DFT results

Calculations on Li$_6$PBi (P$\bar{6}$m2, #187) (+1.5% biaxial strain in the (0001) plane) with DFT-PBEsol (remark: without LO-TO splitting) yield a highest zone-center phonon of 490 cm⁻¹.
With DFT-PBE, we obtain for Mn2STe (P21/m) (-1.6% uniaxial strain along [001]) a longest distance from Mn to its first shell of neighbours of 2.874 Å and a mean transverse strain of 0.418 %.